DFT results

When hexagonal Zr₂Sc₅Pb₂N₆ (No. 194) is calculated with r2SCAN+rVV10, the formation energy is -1.8 eV atom⁻¹.

When Ca3Mg3Te2O12 (Ia-3d) is calculated with r2SCAN+rVV10, the mean atomic volume is 12 Å³ per atom.

We ran r2SCANh on triclinic Hg₆PbAg₁₂Ge₅S₂₄ (No. 1) and found that its calculated fundamental gap including spin–orbit effects is 1.22 eV, its mass per unit volume is 5.65 g/cm^3 and its energy relative to competing phases is 17 meV atom⁻¹.

We ran HSE06 (on a learned potential's structures, which DFT didn't relax again where its forces were small, with any size correction from that potential's own relaxations, and in HSE06's lattice) on orthorhombic Mg₂AsN₃ (No. 36) and found that its HSE06-calculated migration energy E_m of Cu_i along the easiest route is 0.26 eV.

When tetragonal Fe₄BP₂ (No. 140) is calculated with r²SCAN (remark: the magnetic order is undecided), the total magnetic moment per atom is 0.0 μB/atom.

We ran HSE06 on orthorhombic ordered In₀.₂₅Ga₀.₇₅Sb (No. 31) and found that its calculated minimum direct energy gap is 0.55 eV, its calculated fundamental gap including spin–orbit effects is 0.31 eV, its mass per unit volume is 5.55 g/cm^3 and its energy relative to competing phases is 18 meV atom⁻¹. In experiments on In0.25Ga0.75Sb (alloy, F-43m), the band gap is 0.5 eV (polycrystal, 300 K, electrical and optical).

We ran r2SCAN+rVV10 on the (10-10) surface of Cu3Ga (P63/mmc) and found that its surface formation energy is 1.5 J/m2.

We ran r2SCAN0 on triclinic TiIn₇Sc₇PbF₄₈ (No. 1) and found that its calculated E_g is 4.6 eV.

We ran r²SCAN on NaLi2NbSi4O12 (C2) and found that its mass per unit volume is 3.18 g/cm^3, its energy relative to competing phases is 18 meV atom⁻¹ and its cohesive energy per atom is 6.02 eV atom⁻¹.

When tetragonal AlIrSr (No. 129) is calculated with r2SCAN+rVV10, the bulk modulus is 47 GPa.

When hexagonal In₄Y₂O₉ (No. 185) is calculated with r²SCAN, the formation energy is -2.5 eV atom⁻¹.

When tetragonal Be₂BPN₄ (No. 82) is calculated with r²SCAN, the shear modulus μ is 238 GPa and the Young's modulus is 553 GPa.

We ran r2SCAN+U on triclinic Ti₇Mg₃LiSiO₁₆ (No. 1) and found that its bulk modulus is 154 GPa.

We ran r²SCAN on monoclinic Zr₁₄N₁₉ (No. 12) and found that its shear modulus μ is 104 GPa and its Young's modulus is 264 GPa.

When LiNiVO4 (Pnma) is calculated with r2SCAN+U, the ΔE for the lowest-energy site swap of two unlike atoms is 0.35 eV.

When monoclinic Fe₂Ba₂GeO₇ (No. 9) is calculated with r2SCAN+U, the formation energy is -2.3 eV atom⁻¹.